DFT results

| Formula | Space group | System | Functional | Result |
|---|---|---|---|---|
| WTeSe | C2/m | - | HSE06@PBE | calculated direct band gap 1.454 eV |
| Sn2CuPt(010) surface | Pnnm | 3.5 Å thick film | PBEsol | mean NN distance 2.605 angstrom; slab thickness between the outermost nuclei 1.792 angstrom; minimum distance between any two atoms 2.605 angstrom |
| Fe3Co2Ni | Cmmm | (010) surface, 5.8 Å film | r2SCAN+rVV10 | vacuum work function 4.89 eV |
| MoHfN2 | P-6m2 | - | r2SCAN | cell length a 2.947 angstrom; cell length c 5.798 angstrom |